Relaxed structures from a DFT study of these cases:
- an O vacancy with added 2 H near the interface of amorphous Al2O3 on monolayer MoS2
- an O vacancy near the interface of amorphous Al2O3 on monolayer MoS2

They can include metastable forms and reference structures, such as a clean host or a free molecule. Learned potentials proposed many of the starting structures, and made any amorphous part.

A periodic cell (Al60H10Mo16O93S32), relaxed in r2SCAN+rVV10:
211
Lattice="12.6898 0 0 0 10.9897 0 0 0 19.6064" pbc="T T T"
S 3.449 1.704 1.525
S 6.609 1.704 1.521
S 9.776 1.703 1.525
S 1.84 4.449 1.548
S 5.021 4.449 1.524
S 8.187 4.454 1.519
S 11.37 4.453 1.517
S 0.266 7.199 1.507
S 3.444 7.19 1.523
S 6.605 7.196 1.53
S 9.766 7.207 1.52
S 1.874 9.933 1.544
S 5.031 9.937 1.529
S 8.191 9.939 1.53
S 11.341 9.944 1.532
S 0.243 1.721 1.581
Mo 1.858 0.794 3.08
Mo 5.028 0.785 3.083
Mo 8.189 0.785 3.08
Mo 11.357 0.782 3.092
Mo 3.439 3.534 3.089
Mo 6.608 3.534 3.084
Mo 9.778 3.546 3.075
Mo 0.256 3.554 3.112
Mo 1.85 6.287 3.079
Mo 5.024 6.274 3.087
Mo 8.191 6.28 3.084
Mo 11.362 6.291 3.062
Mo 0.248 9.025 3.07
Mo 3.453 9.013 3.088
Mo 6.612 9.023 3.093
Mo 9.775 9.029 3.095
S 3.447 1.696 4.631
S 6.61 1.703 4.644
S 9.772 1.715 4.629
S 5.025 4.443 4.649
S 8.194 4.45 4.644
S 11.349 4.486 4.626
S 0.255 7.2 4.632
S 3.437 7.187 4.649
S 6.607 7.189 4.65
S 9.781 7.192 4.641
S 1.839 9.929 4.597
S 5.027 9.945 4.649
S 11.366 9.943 4.646
S 0.263 1.705 4.652
S 1.854 4.466 4.652
S 8.193 9.947 4.653
H 2.013 10.602 6.584
H 9.146 1.992 7.07
H 3.242 2.364 7.294
O 2.266 2.65 7.349
O 11.476 3.451 7.316
O 2.361 10.906 7.438
H 11.365 6.327 7.544
O 10.768 8.832 7.587
H 7.837 8.663 7.749
O 12.411 0.559 7.85
O 4.764 2.068 7.766
O 9.529 1.609 7.867
O 8.163 7.763 7.854
O 0.918 8.835 7.868
O 6.623 4.677 8.004
O 1.043 5.419 8.032
H 9.088 5.799 8.045
O 3.851 4.798 8.099
Al 11.976 4.883 8.094
Al 1.398 1.291 8.215
Al 11.331 1.974 8.177
Al 9.938 7.427 8.181
Al 12.09 9.729 8.211
Al 5.293 3.647 8.382
O 2.931 7.593 8.405
Al 2.195 4.075 8.466
Al 7.359 6.163 8.518
Al 1.17 7.171 8.452
Al 2.692 9.432 8.494
O 4.604 9.908 8.467
O 5.705 7.161 8.62
Al 5.207 0.647 8.693
Al 4.141 6.38 8.801
O 6.886 1.073 9.094
O 0.546 2.762 9.191
Al 8.595 1.394 9.39
Al 5.592 8.722 9.413
O 2.433 1.117 9.651
O 11.624 4.864 9.833
O 10.947 1.917 9.944
O 10.194 7.26 9.909
O 0.325 7.308 9.987
O 12.075 9.863 9.99
O 9.421 0.022 10.142
O 5.292 3.398 10.184
O 2.64 3.792 10.156
O 2.238 9.673 10.246
O 7.666 6.232 10.318
O 6.937 9.386 10.28
O 4.921 0.583 10.505
O 3.777 6.149 10.544
Al 1.663 2.384 10.639
O 8.07 2.561 10.634
Al 11.817 3.304 10.664
Al 11.292 0.265 10.797
Al 11.586 6.437 10.757
Al 6.247 1.947 10.86
O 4.713 8.573 10.932
Al 0.652 8.872 10.919
Al 3.198 0.175 10.97
Al 4.041 4.44 11.118
Al 8.305 10.112 11.116
Al 8.987 7.151 11.318
O 0.244 0.869 11.379
Al 3.502 7.539 11.66
O 0.526 3.225 11.828
Al 6.891 5.625 11.766
Al 5.707 9.951 11.78
O 9.23 8.837 11.867
O 7.13 0.18 12.031
O 10.599 3.563 12.007
O 2.668 1.682 12.134
Al 8.887 3.134 12.059
O 10.306 6.255 12.114
O 1.833 7.928 12.13
O 12.637 5.704 12.232
O 5.374 4.965 12.294
O 12.124 8.418 12.306
O 3.991 10.383 12.44
O 10.696 10.834 12.487
O 5.923 2.288 12.629
O 2.925 4.376 12.643
O 7.757 4.323 12.677
O 7.79 6.802 12.751
Al 0.809 1.529 12.903
Al 10.625 9.116 13.043
Al 1.053 4.425 13.085
Al 10.993 4.953 13.093
Al 0.532 7.165 13.131
O 8.884 1.821 13.206
O 6.269 9.019 13.219
O 4.07 7.123 13.344
Al 7.142 1.254 13.631
Al 3.262 2.706 13.625
Al 10.375 1.052 13.702
Al 6.14 3.828 13.69
O 1.48 0.031 13.793
Al 3.217 10.821 13.895
Al 3.441 5.585 14.034
O 12.058 1.549 14.072
O 1.527 2.854 14.13
Al 8.156 5.737 14.108
O 1.614 5.873 14.143
Al 4.975 8.383 14.197
O 12.234 4.351 14.296
O 9.687 4.809 14.31
O 4.385 3.888 14.497
O 9.527 8.644 14.483
O 3.794 1.299 14.679
O 12.165 7.155 14.656
O 6.931 2.625 14.828
O 6.606 5.257 14.817
Al 7.545 9.144 14.771
O 7.006 10.911 14.819
O 11.77 9.75 14.887
O 3.718 9.488 14.952
Al 0.318 10.949 15.098
O 9.832 0.432 15.209
Al 12.647 2.834 15.378
O 6.088 8.242 15.531
Al 0.116 5.648 15.66
O 8.514 6.573 15.731
O 3.695 5.867 15.834
Al 10.173 7.14 15.769
Al 9.967 4.354 16.034
Al 12.6 8.376 15.986
Al 10.091 9.805 16.03
O 10.861 2.824 16.218
O 1.201 9.633 16.207
O 0.559 1.296 16.253
Al 4.478 4.332 16.268
Al 4.138 1.438 16.432
O 11.067 5.682 16.392
O 8.308 9.625 16.441
O 0.734 4.119 16.472
Al 2.935 9.526 16.53
Al 7.084 2.757 16.595
Al 7.153 5.514 16.605
O 1.026 7.006 16.621
Al 7.128 0.022 16.661
Al 9.91 1.401 16.676
O 3.409 3.014 16.84
O 8.399 4.135 16.787
O 10.963 8.357 16.77
O 5.795 1.318 16.898
O 8.223 1.443 17.147
O 5.968 4.089 17.064
Al 2.694 6.618 17.133
O 3.06 0.202 17.224
Al 5.634 8.079 17.221
O 3.696 8.143 17.346
O 10.635 0.003 17.471
Al 2.016 3.824 17.629
Al 1.403 0.786 17.688
O 6.383 6.646 17.699
O 6.012 9.79 17.718
H 11.408 10.862 18.057
O 2.668 5.289 18.226
H 5.502 10.23 18.408
O 1.552 2.364 18.567
O 0.36 10.836 18.686
H 0.575 9.983 19.066
H 0.999 2.377 19.371

A periodic cell (Al60H10Mo16O93S32, charge +4), relaxed in r2SCAN+rVV10:
211
Lattice="12.6898 0 0 0 10.9897 0 0 0 19.6064" pbc="T T T"
S 1.55 1.057 1.528
S 4.705 1.063 1.486
S 7.875 1.076 1.488
S 11.047 1.089 1.501
S 3.126 3.832 1.48
S 6.293 3.828 1.472
S 9.464 3.833 1.489
S 12.633 3.845 1.514
S 1.539 6.589 1.499
S 4.707 6.575 1.486
S 7.878 6.578 1.488
S 11.054 6.589 1.496
S 3.126 9.315 1.508
S 6.291 9.309 1.498
S 9.466 9.325 1.501
S 12.639 9.306 1.535
Mo 6.29 0.155 3.049
Mo 1.552 2.916 3.048
Mo 4.713 2.907 3.034
Mo 7.868 2.914 3.041
Mo 3.127 5.662 3.047
Mo 6.288 5.652 3.043
Mo 9.471 5.669 3.046
Mo 3.134 0.153 3.067
Mo 9.462 0.173 3.053
Mo 12.63 0.168 3.061
Mo 11.05 2.918 3.054
Mo 12.643 5.679 3.058
Mo 1.543 8.406 3.074
Mo 4.713 8.395 3.064
Mo 7.875 8.408 3.054
Mo 11.047 8.405 3.068
S 1.533 1.086 4.6
S 4.715 1.081 4.606
S 7.866 1.085 4.598
S 11.041 1.096 4.615
S 3.139 3.83 4.593
S 6.283 3.821 4.598
S 9.452 3.839 4.591
S 12.663 3.836 4.59
S 1.545 6.573 4.622
S 4.711 6.561 4.614
S 7.875 6.571 4.594
S 11.052 6.574 4.624
S 3.131 9.315 4.631
S 6.293 9.319 4.617
S 9.457 9.332 4.612
S 12.634 9.334 4.611
H 10.54 3.964 6.525
H 1.883 10.698 6.614
H 8.572 1.35 6.849
H 8.152 7.056 6.789
H 9.836 9.548 6.873
O 11.111 3.643 7.248
H 3.021 2.44 7.304
O 2.027 2.747 7.353
O 9.082 1.555 7.644
O 0.11 8.736 7.615
O 1.98 10.905 7.557
O 4.486 2.259 7.729
O 12.025 0.738 7.824
O 8.12 7.176 7.758
O 10.033 9.486 7.831
Al 10.768 2.017 7.984
O 6.495 4.678 7.984
O 3.717 5.065 7.974
O 0.785 5.537 7.99
Al 1.023 1.446 8.173
Al 2.139 4.311 8.241
O 2.572 7.84 8.283
Al 11.782 9.95 8.259
Al 5.075 3.797 8.375
Al 0.792 7.348 8.366
O 4.552 10.064 8.448
Al 12.084 4.525 8.471
Al 5.027 0.863 8.639
Al 6.881 6.176 8.648
O 5.453 7.324 8.571
Al 2.756 9.622 8.566
Al 3.829 6.656 8.727
Al 8.934 8.409 8.776
O 0.13 3.005 9.036
O 6.679 1.197 9.074
Al 5.657 8.911 9.336
Al 8.401 1.674 9.406
O 10.198 2.415 9.593
O 7.437 9.155 9.561
O 1.773 1.274 9.734
O 11.26 4.952 9.912
O 9.819 7.516 9.942
O 2.389 4.052 9.964
O 0.01 7.42 9.955
O 11.869 10.04 10.036
O 9.193 0.2 10.193
O 5.022 3.663 10.183
O 2.114 9.779 10.22
O 4.451 0.987 10.338
O 7.332 6.322 10.361
O 3.515 6.44 10.469
Al 1.361 2.786 10.57
O 7.68 2.692 10.698
Al 11.289 3.219 10.796
Al 11.253 6.556 10.77
Al 2.847 0.474 10.933
Al 5.898 2.097 10.878
O 4.791 8.794 10.895
Al 0.377 8.919 10.936
Al 10.833 0.181 10.958
Al 8.024 10.178 11.021
Al 3.727 4.689 11.081
O 11.958 1.464 11.33
Al 8.638 7.288 11.444
O 6.65 0.065 11.65
Al 3.28 7.861 11.584
O 0.196 3.51 11.736
Al 6.532 5.745 11.834
O 8.894 8.979 11.939
O 2.214 1.899 12.051
O 10.163 3.649 12.126
O 9.952 6.348 12.083
O 1.563 8.12 12.089
Al 5.281 10.065 12.09
Al 8.439 3.258 12.152
O 12.295 5.925 12.236
O 4.981 5.147 12.339
O 11.818 8.596 12.316
O 3.59 10.576 12.376
O 2.575 4.529 12.534
O 10.303 10.899 12.625
O 5.62 2.348 12.673
Al 0.323 1.819 12.829
O 7.334 4.454 12.759
O 7.425 6.949 12.786
Al 0.695 4.662 13.064
O 8.424 1.87 13.22
Al 10.581 5.103 13.15
Al 0.26 7.34 13.155
O 3.786 7.345 13.23
Al 10.341 9.223 13.258
O 5.885 9.146 13.425
O 1.003 0.234 13.612
Al 2.835 2.904 13.627
Al 9.958 1.191 13.762
Al 5.706 4.039 13.793
Al 6.755 1.523 13.855
Al 3.166 5.777 13.925
Al 2.748 10.952 13.851
O 11.624 1.766 14.062
O 1.098 3.064 14.071
O 1.346 6.064 14.072
Al 7.739 5.949 14.218
O 11.851 4.579 14.31
O 9.264 5.018 14.366
Al 4.581 8.426 14.383
O 3.937 4.092 14.521
O 3.361 1.436 14.6
O 9.119 8.765 14.604
O 11.89 7.367 14.653
O 6.621 0.113 14.885
O 6.52 2.884 14.933
O 6.171 5.493 14.853
Al 7.146 9.322 14.925
O 3.297 9.632 14.911
O 11.344 9.93 14.863
Al 12.611 0.144 15.025
O 9.43 0.641 15.294
Al 12.204 3.031 15.384
Al 12.349 5.857 15.71
O 3.464 6.27 15.668
O 5.699 8.457 15.709
O 8.038 6.774 15.849
Al 9.66 7.39 15.955
Al 12.227 8.56 15.997
Al 9.512 4.574 16.108
O 0.832 9.81 16.054
O 0.17 1.476 16.201
O 10.432 3.05 16.248
Al 9.702 10.042 16.152
Al 3.736 1.609 16.363
Al 3.911 4.648 16.441
O 10.62 5.928 16.417
O 0.28 4.321 16.488
Al 2.534 9.731 16.515
O 7.92 9.84 16.546
Al 6.624 2.988 16.714
O 2.94 3.123 16.729
Al 6.664 5.725 16.699
O 0.649 7.166 16.664
Al 6.721 0.237 16.771
Al 9.494 1.63 16.759
O 10.607 8.588 16.827
O 5.373 1.52 16.911
O 7.94 4.358 16.868
Al 2.369 6.861 16.976
O 5.473 4.317 17.094
O 2.657 0.393 17.184
O 7.799 1.67 17.218
Al 5.227 8.31 17.392
O 3.29 8.377 17.376
Al 1.609 3.949 17.536
O 10.227 0.233 17.556
Al 1.01 0.991 17.662
O 2.609 5.345 17.82
O 5.941 6.849 17.842
O 5.613 10.038 17.841
H 11.046 0.088 18.082
H 5.059 10.528 18.46
O 12.66 10.936 18.528
O 1.121 2.57 18.551
H 0.16 10.3 19.223
H 0.516 2.698 19.299

A periodic cell (Al60H10Mo16O93S32, charge +4), relaxed in r2SCAN+rVV10:
211
Lattice="12.6898 0 0 0 10.9897 0 0 0 19.6064" pbc="T T T"
S 1.438 0.961 1.533
S 4.593 0.961 1.489
S 7.763 0.97 1.491
S 10.931 0.986 1.508
S 3.018 3.74 1.482
S 6.182 3.731 1.473
S 9.354 3.729 1.488
S 12.513 3.739 1.516
S 1.423 6.489 1.513
S 4.596 6.478 1.493
S 7.767 6.473 1.497
S 10.935 6.479 1.501
S 3.008 9.213 1.519
S 6.177 9.204 1.506
S 9.348 9.221 1.504
S 12.527 9.208 1.53
Mo 1.44 2.82 3.047
Mo 4.604 2.808 3.034
Mo 7.762 2.815 3.038
Mo 6.176 5.551 3.05
Mo 3.021 0.055 3.072
Mo 6.178 0.054 3.054
Mo 9.348 0.068 3.058
Mo 12.515 0.067 3.064
Mo 10.93 2.817 3.065
Mo 3.018 5.562 3.054
Mo 9.355 5.554 3.057
Mo 12.523 5.57 3.06
Mo 1.424 8.31 3.085
Mo 4.598 8.295 3.073
Mo 7.763 8.303 3.061
Mo 10.932 8.302 3.065
S 1.416 0.99 4.603
S 4.604 0.984 4.609
S 7.755 0.989 4.602
S 10.926 0.992 4.622
S 3.031 3.732 4.587
S 6.177 3.718 4.599
S 9.334 3.725 4.607
S 12.549 3.729 4.593
S 1.423 6.462 4.63
S 4.601 6.462 4.622
S 7.764 6.464 4.604
S 10.934 6.471 4.627
S 3.016 9.219 4.639
S 6.182 9.218 4.624
S 9.347 9.227 4.617
S 12.51 9.233 4.611
H 1.952 10.702 6.612
H 0.79 5.708 6.772
H 8.194 7.045 6.789
H 8.488 1.424 6.872
H 9.831 9.616 6.883
O 11.142 3.632 7.144
H 3.141 2.381 7.216
O 2.149 2.664 7.275
O 9.054 1.531 7.648
O 0.107 8.841 7.604
O 2.032 10.903 7.559
O 4.574 2.261 7.722
O 8.118 7.217 7.746
O 12.055 0.824 7.831
Al 10.731 2.11 7.825
O 0.706 5.658 7.761
O 10.045 9.54 7.836
O 6.47 4.731 7.938
O 3.636 5.033 7.989
Al 1.079 1.454 8.135
Al 2.125 4.111 8.334
O 2.58 7.862 8.283
Al 11.783 10.054 8.261
Al 5.087 3.82 8.368
Al 11.971 4.465 8.354
Al 0.796 7.5 8.376
O 4.606 10.077 8.462
Al 6.889 6.202 8.634
O 5.44 7.325 8.579
Al 2.819 9.647 8.577
Al 5.083 0.876 8.656
Al 3.815 6.633 8.727
Al 8.963 8.43 8.762
O 0.457 3.233 8.925
O 6.718 1.228 9.136
Al 8.461 1.709 9.409
Al 5.686 8.905 9.351
O 10.307 2.436 9.54
O 7.468 9.168 9.567
O 1.772 1.298 9.738
O 11.345 4.962 9.883
O 9.863 7.533 9.919
O 2.507 4.042 10.04
O 0.054 7.443 9.952
O 11.901 10.078 10.04
O 9.228 0.243 10.204
O 5.101 3.706 10.181
O 2.151 9.804 10.219
O 4.472 1.025 10.336
O 7.364 6.348 10.345
O 3.538 6.458 10.48
Al 1.416 2.813 10.603
O 7.754 2.742 10.694
Al 11.288 6.561 10.748
Al 11.306 3.261 10.812
Al 10.872 0.239 10.946
Al 2.875 0.502 10.933
Al 5.96 2.126 10.863
O 4.823 8.811 10.909
Al 0.404 8.959 10.95
Al 8.06 10.208 11.017
Al 3.802 4.717 11.113
O 12.007 1.518 11.318
Al 8.68 7.32 11.428
Al 3.315 7.877 11.597
O 6.687 0.084 11.662
O 0.233 3.554 11.729
Al 6.585 5.769 11.826
O 8.946 9.01 11.925
O 2.245 1.921 12.063
O 10.198 3.684 12.136
O 9.986 6.36 12.053
O 1.595 8.148 12.09
Al 5.316 10.087 12.1
Al 8.477 3.29 12.167
O 12.326 5.958 12.235
O 11.856 8.63 12.322
O 5.037 5.184 12.353
O 3.624 10.606 12.378
O 2.622 4.562 12.561
O 10.355 10.942 12.617
O 5.673 2.383 12.662
Al 0.361 1.849 12.838
O 7.38 4.489 12.771
O 7.472 6.981 12.772
Al 0.732 4.694 13.07
O 8.463 1.899 13.225
Al 10.622 5.146 13.154
Al 0.29 7.372 13.16
O 3.815 7.37 13.245
Al 10.377 9.265 13.253
O 5.918 9.166 13.434
O 1.037 0.262 13.615
Al 2.873 2.938 13.645
Al 9.996 1.219 13.766
Al 5.749 4.076 13.804
Al 6.791 1.553 13.856
Al 3.194 5.806 13.948
Al 2.785 10.983 13.854
O 11.66 1.801 14.062
O 1.132 3.094 14.074
O 1.373 6.098 14.079
Al 7.776 5.995 14.219
O 11.888 4.609 14.313
O 9.307 5.072 14.369
Al 4.613 8.454 14.395
O 3.981 4.122 14.537
O 3.396 1.467 14.608
O 9.153 8.802 14.598
O 11.917 7.394 14.658
O 6.652 0.144 14.887
O 6.558 2.914 14.935
O 6.211 5.532 14.857
Al 7.178 9.353 14.933
O 3.331 9.664 14.916
O 11.378 9.961 14.861
Al 12.649 0.168 15.031
O 9.464 0.671 15.295
Al 12.237 3.059 15.39
Al 12.384 5.885 15.717
O 3.491 6.295 15.685
O 5.73 8.493 15.721
O 8.072 6.817 15.85
Al 9.7 7.42 15.953
Al 12.26 8.588 16.002
O 0.868 9.833 16.049
Al 9.549 4.607 16.11
O 0.2 1.501 16.207
O 10.464 3.08 16.245
Al 9.734 10.073 16.154
Al 3.767 1.636 16.375
O 10.657 5.957 16.426
O 0.315 4.347 16.493
Al 3.943 4.676 16.46
Al 2.568 9.759 16.522
O 7.952 9.873 16.548
Al 6.659 3.021 16.717
O 2.971 3.151 16.74
Al 6.699 5.761 16.703
O 0.681 7.194 16.669
Al 6.753 0.269 16.775
Al 9.527 1.66 16.761
O 10.639 8.619 16.826
O 5.406 1.553 16.914
O 7.975 4.392 16.865
Al 2.4 6.889 16.995
O 5.51 4.349 17.098
O 2.683 0.421 17.19
O 7.833 1.703 17.219
Al 5.261 8.343 17.405
O 3.322 8.406 17.385
O 10.259 0.262 17.555
Al 1.639 3.972 17.551
Al 1.033 1.012 17.674
O 2.638 5.37 17.835
O 5.973 6.879 17.848
O 5.648 10.071 17.849
H 11.074 0.109 18.086
H 5.114 10.556 18.49
O 12.687 10.931 18.515
O 1.144 2.59 18.561
H 0.173 10.329 19.242
H 0.548 2.721 19.319

A periodic cell (Al60H10Mo16O93S32, charge +4), relaxed in r2SCAN+rVV10:
211
Lattice="12.6898 0 0 0 10.9897 0 0 0 19.6064" pbc="T T T"
S 1.425 0.916 1.518
S 4.582 0.911 1.474
S 7.753 0.915 1.477
S 10.918 0.933 1.498
S 3.007 3.691 1.471
S 6.173 3.676 1.462
S 9.342 3.672 1.478
S 12.498 3.687 1.511
S 1.409 6.439 1.503
S 4.583 6.424 1.48
S 7.757 6.413 1.479
S 10.921 6.424 1.487
S 2.994 9.164 1.503
S 6.162 9.153 1.486
S 9.337 9.168 1.477
S 12.513 9.161 1.513
Mo 6.167 0 3.037
Mo 9.335 0.004 3.043
Mo 1.429 2.771 3.036
Mo 4.593 2.757 3.021
Mo 7.751 2.758 3.027
Mo 3.007 5.512 3.043
Mo 6.166 5.499 3.035
Mo 9.342 5.499 3.043
Mo 12.509 5.52 3.05
Mo 7.755 8.249 3.034
Mo 10.913 8.252 3.046
Mo 3.009 0.005 3.055
Mo 12.502 0.016 3.053
Mo 10.916 2.761 3.055
Mo 4.586 8.244 3.055
Mo 1.409 8.262 3.07
S 1.405 0.939 4.589
S 4.594 0.931 4.593
S 7.745 0.925 4.589
S 10.909 0.933 4.611
S 3.023 3.683 4.574
S 6.167 3.666 4.588
S 9.321 3.67 4.597
S 12.536 3.677 4.582
S 1.41 6.415 4.618
S 4.593 6.413 4.607
S 7.753 6.417 4.59
S 10.918 6.423 4.612
S 3.005 9.17 4.622
S 6.176 9.163 4.603
S 9.328 9.164 4.6
S 12.491 9.179 4.598
H 2.047 10.77 6.591
H 0.779 5.67 6.716
H 8.556 1.141 6.912
H 8.301 7.073 6.854
O 11.144 3.627 7.123
H 3.146 2.382 7.203
O 2.16 2.667 7.276
O 2.104 10.937 7.546
O 9.049 1.546 7.635
O 4.6 2.267 7.716
O 0.713 5.673 7.712
O 0.163 8.889 7.653
O 12.076 0.839 7.828
Al 10.732 2.091 7.792
O 8.223 7.182 7.816
O 6.495 4.739 7.979
O 3.656 5.038 7.989
O 10.069 9.581 7.966
Al 1.084 1.444 8.123
Al 0.917 7.512 8.204
O 2.672 7.878 8.224
Al 11.696 10.045 8.228
Al 2.14 4.116 8.322
Al 11.955 4.461 8.337
Al 5.107 3.824 8.366
O 4.653 10.068 8.465
Al 5.109 0.868 8.627
O 5.51 7.322 8.616
Al 2.868 9.67 8.554
Al 6.969 6.2 8.664
Al 3.886 6.638 8.713
Al 9.092 8.46 8.77
O 0.465 3.266 8.912
O 6.737 1.171 9.122
Al 8.465 1.686 9.385
Al 5.753 8.914 9.366
O 10.289 2.471 9.501
O 7.522 9.131 9.628
O 1.77 1.333 9.739
O 11.344 4.973 9.879
O 0.305 7.412 9.917
O 2.478 4.097 10.042
O 9.915 7.476 10.003
O 11.979 10.1 10.045
O 5.076 3.706 10.183
O 2.183 9.854 10.192
O 9.234 0.289 10.28
O 4.482 1.037 10.311
O 7.427 6.32 10.389
O 3.534 6.483 10.466
H 0.762 6.788 10.538
O 7.711 2.737 10.648
Al 1.391 2.85 10.583
Al 11.266 3.241 10.794
Al 11.231 6.502 10.813
Al 2.891 0.551 10.921
Al 5.94 2.122 10.85
O 4.851 8.82 10.921
Al 10.891 0.205 10.951
Al 0.511 9.117 10.955
Al 8.086 10.194 11.037
Al 3.799 4.733 11.107
O 11.981 1.532 11.309
Al 8.72 7.302 11.478
Al 3.385 7.888 11.603
O 6.702 0.073 11.679
O 0.189 3.576 11.712
Al 6.6 5.762 11.839
O 12.596 6.106 12.005
O 8.991 8.995 11.959
O 2.234 1.967 12.056
Al 8.397 3.229 12.136
O 10.119 3.647 12.109
O 1.669 8.228 12.071
Al 5.327 10.098 12.114
O 10.058 6.341 12.192
O 5.034 5.203 12.347
O 11.928 8.7 12.298
O 3.636 10.65 12.373
O 2.604 4.605 12.554
O 10.386 10.937 12.637
O 5.662 2.378 12.66
Al 0.331 1.885 12.822
O 7.355 4.461 12.767
O 7.502 6.957 12.81
Al 0.714 4.757 13.001
Al 0.339 7.448 13.132
O 8.428 1.865 13.219
Al 10.408 4.995 13.248
O 3.819 7.375 13.264
Al 10.416 9.266 13.276
O 5.914 9.164 13.451
O 1.022 0.295 13.595
Al 2.835 2.968 13.643
Al 2.778 0.021 13.845
Al 9.975 1.214 13.76
Al 5.726 4.08 13.808
Al 6.763 1.555 13.871
O 11.623 1.855 14.045
Al 3.172 5.821 13.96
O 1.091 3.14 14.052
O 1.344 6.122 14.091
O 11.853 4.685 14.198
Al 7.728 5.999 14.28
Al 4.601 8.467 14.418
O 3.953 4.142 14.531
O 9.167 4.946 14.453
O 3.364 1.498 14.61
O 11.945 7.47 14.606
O 9.158 8.802 14.621
O 6.619 0.152 14.908
O 6.535 2.925 14.947
O 6.168 5.536 14.885
O 3.326 9.693 14.913
O 11.365 9.999 14.879
Al 12.654 0.187 15.027
Al 7.159 9.372 14.95
O 9.449 0.698 15.303
Al 12.224 3.086 15.36
Al 12.396 5.943 15.63
O 3.467 6.318 15.693
O 5.716 8.51 15.746
O 8.05 6.818 15.889
Al 9.661 7.468 15.975
Al 12.254 8.62 16
O 0.869 9.857 16.023
O 0.191 1.531 16.187
Al 9.513 4.628 16.195
Al 9.73 10.104 16.166
O 10.456 3.114 16.271
O 10.645 5.996 16.341
Al 3.74 1.666 16.38
O 0.29 4.393 16.419
Al 3.907 4.699 16.473
Al 2.559 9.793 16.523
O 7.946 9.891 16.555
Al 6.627 3.03 16.736
O 2.93 3.178 16.731
O 0.661 7.225 16.652
Al 6.733 0.284 16.793
Al 9.513 1.685 16.77
Al 6.658 5.765 16.753
O 10.637 8.644 16.835
O 5.38 1.571 16.923
O 7.938 4.411 16.946
Al 2.373 6.92 17
O 5.47 4.357 17.113
O 2.658 0.453 17.191
O 7.814 1.719 17.221
O 3.301 8.434 17.385
Al 5.235 8.366 17.429
Al 1.584 4.005 17.521
O 10.246 0.289 17.563
Al 1.005 1.045 17.674
O 2.592 5.392 17.828
O 5.929 6.895 17.873
O 5.633 10.092 17.864
H 11.064 0.131 18.09
O 1.076 2.634 18.534
H 5.135 10.569 18.541
O 12.673 10.921 18.477
H 0.524 2.773 19.328
H 0.145 10.38 19.256
